NaIn3P2Te2 [P-4m2] by PBEsol+D3(BJ) (remark: without LO-TO splitting) -> highest Γ-point phonon frequency 319 cm⁻¹
PdSe [P42/mmc], at 6 GPa by DFT-LDA -> DOS within ~0.2 eV of E<sub>F</sub> 0.280 states/eV per atom, ⟨v<sub>F</sub>⟩ 3.172 10⁵ m/s
In<sub>3</sub>Al<sub>3</sub>As<sub>2</sub>N<sub>3</sub>Sb [Cm, no. 8] by DFT (PBEsol) -> DOS within ~0.4 eV of E<sub>F</sub> 0.120 states/eV per atom
ZrGe [Pnma] by OFR2 -> DOS within ~0.2 eV of E<sub>F</sub> 0.252 states/eV per atom